Simulation summary

revPBE gives B2 CaCd [Pm$\bar{3}$m, no. 221] a density of states within about 0.4 eV of the Fermi level of 0.704 states/eV per atom.
LDA gives the neutral boron interstitial (B$_\text{i}$) in HfTi$_2$N$_3$ [P$\bar{3}$m1, no. 164] (24-atom supercell) a density of states within about 0.4 eV of the Fermi level of 0.375 states/eV per atom.
PBE predicts that substitutional niobium on the zirconium site (Nb$_\text{Zr}$) in a sheet of ordered Zr$_{0.5}$Ti$_{0.5}$Te$_2$ (16.7% Nb-doped) has a density of states within about 0.4 eV of the Fermi level of 0.476 states/eV per atom.
PBE+D3(BJ) gives Mo3 Re1 S8 [Pmm2] a density of states within about 0.4 eV of the Fermi level of 0.240 states/eV per atom.